DFT results

CaPdAgSi2 (space group I-4m2, #119)
functional: HSEsol
mean density of states in a window of roughly ±0.2 eV centred on EF: 0.359 states/eV per atom

CuGeP2 (space group I-42d, #122), (110) surface plane, t_film = 5.6 Å
functional: r2SCAN+D3(BJ)
mean density of states in a window of roughly ±0.2 eV centred on EF: 0.618 states/eV per atom

Y4Zn3Al (space group R-3m)
functional: DFT (r2SCAN)
mean density of states in a window of roughly ±0.2 eV centred on EF: 0.748 states/eV per atom

NbAu2Zn3 (space group P4/mmm, #123)
functional: DFT (PBEsol)
mean density of states in a window of roughly ±0.2 eV centred on EF: 0.405 states/eV per atom

Zr6NO2 (space group Pnnm), (001) surface, 9.7 Å film
functional: DFT (r2SCAN)
mean density of states in a window of roughly ±0.2 eV centred on EF: 0.663 states/eV per atom

BaMgCu2 (space group R-3m)
functional: hybrid DFT (HSE06)
mean density of states in a window of roughly ±0.2 eV centred on EF: 0.495 states/eV per atom
average electron speed at the Fermi level: 6.240 10⁵ m/s

CoCu (space group R-3m, #166), (11-20) surface plane, t_film = 6.2 Å
functional: DFT (r2SCAN)
mean density of states in a window of roughly ±0.2 eV centred on EF: 0.578 states/eV per atom
spin polarization near EF: -49.33 %
largest single-site spin moment (m_max): 2.100 Bohr magnetons

Hf5N4 (space group R-3m, #166), (10-11) surface plane, t_film = 8.2 Å
functional: TM
remark: doubtful: the cells may differ in a second way, such as a distortion that only some of them made, so their differences needn't come from the stated change
mean density of states in a window of roughly ±0.2 eV centred on EF: 0.431 states/eV per atom

HfNb2VN4 (space group P3m1, #156), (11-20) surface plane, t_film = 5.9 Å
functional: hybrid DFT (HSE06)
mean density of states in a window of roughly ±0.2 eV centred on EF: 0.218 states/eV per atom
spin polarization near EF: -16.46 %
largest single-site spin moment (m_max): 1.148 Bohr magnetons

Mg4PtPdGe2 (space group P-6m2, #187), (11-20) surface plane, t_film = 10.9 Å
functional: DFT (PBEsol)
remark: doubtful
mean density of states in a window of roughly ±0.2 eV centred on EF: 0.228 states/eV per atom

PtAu (space group P4/nmm, #129)
functional: DFT (PBEsol)
mean density of states in a window of roughly ±0.2 eV centred on EF: 0.974 states/eV per atom
average electron speed at the Fermi level: 3.841 10⁵ m/s

Ti5ZnSb2 (space group I4/mcm, #140), (101) surface plane, t_film = 4.6 Å
functional: hybrid DFT (HSE06)
mean density of states in a window of roughly ±0.2 eV centred on EF: 0.643 states/eV per atom

Ba3Ag2Sn2, (001) surface slab, approximately 8 Å thick, indexed in the ordered unit cell, with Pb on the outermost Sn sites
functional: DFT (r2SCAN)
mean density of states in a window of roughly ±0.2 eV centred on EF: 0.909 states/eV per atom

FeCo3Pt (space group P21/m, #11), (010) surface plane, t_film = 5.4 Å
functional: DFT (PBEsol)
mean density of states in a window of roughly ±0.2 eV centred on EF: 1.163 states/eV per atom
spin polarization near EF: -66.78 %
largest single-site spin moment (m_max): 2.992 Bohr magnetons

TiW (space group Cmme), (110) surface, 6.4 Å film
functional: BEEF-vdW
mean density of states in a window of roughly ±0.2 eV centred on EF: 1.589 states/eV per atom

Pt3Al2 (space group P63/mmc, #194), (0001) surface plane, t_film = 13.0 Å
functional: DFT (r2SCAN)
mean density of states in a window of roughly ±0.2 eV centred on EF: 0.317 states/eV per atom